Computed values

At the a mean-field microkinetic model on RPBE//rev-vdW-DF2 (worse than guessing on published processes) level, thermal ALD of TiAl on Al-terminated γ-TiAl(110) from TiF4, then Al(N(CH3)2)3, then H2 (doses: 10 Pa for 2 s then 100 Pa for 10 s then 100 Pa for 10 s, with 5 s purges) (remark: this model missed its lab check; saturation is unsure, as dense layers rebuild the surface; no growth of TiAl, with solid TiC favoured; that may be false, as this functional puts deposition too far uphill; not yet steady) shows a net per-cycle Al growth at 100 °C of 0.00 atoms/nm² and a net per-cycle Ti growth at 100 °C of 0.0074 atoms/nm².
At the a mean-field microkinetic model on r2SCAN+rVV10//rev-vdW-DF2 (worse than guessing on published processes) level, thermal Al3Ti ALD with the TiI4–Al(N(CH3)2)3–H2 pulse sequence on the Al-terminated Al3Ti(110) starting surface (doses: 10 Pa for 2 s then 100 Pa for 10 s then 100 Pa for 10 s, with 5 s purges) (remark: this model missed its lab check; saturation is unsure, as dense layers rebuild the surface; etching, with solid TiC favoured; that may be false, as this functional puts deposition too far uphill; the amount may depend on the film's assumed reach) shows a net per-cycle Al growth at 300 °C of -11 atoms/nm² and a net per-cycle Ti growth at 300 °C of -3.8 atoms/nm².